DFT results

monoclinic SnHgNa$_2$SSe$_3$ (Cm, monoclinic) by PET-OMAD-S (machine-learned potential) -> B$_0$ 26 GPa
hexagonal intermetallic NbIrCo (P6$_3$/mmc, hexagonal) by SevenNet-l3i5 (machine-learned potential) -> B$_0$ 259 GPa
trigonal Rb$_3$ClBr$_2$ (P$\bar{3}$m1, trigonal) by LDA -> B$_0$ 20 GPa
Cu3AsTe4 (I-42m) by PET-OMat-S (machine-learned potential) -> B$_0$ 53 GPa
Hf2FeMg (P4/mmm) by GGA-PBEsol -> B$_0$ 93 GPa
monoclinic Ni$_3$PdTi$_2$HfP$_4$ (Pm, monoclinic) by r²SCAN -> B$_0$ 169 GPa
orthorhombic hafnium palladium oxide Hf$_2$PdO (Cmcm, orthorhombic) by SevenNet-l3i5 (machine-learned potential) -> B$_0$ 160 GPa
monoclinic cesium barium cadmium selenide Cs$_2$BaCd$_2$Se$_4$ (C2/m, monoclinic) by r²SCAN -> B$_0$ 20 GPa